tetragonal CoNi2Ga3(110) surface [P4/mmm, No. 123], film thickness 8.0 Å / r2SCAN+rVV10 / work function: 4.91 eV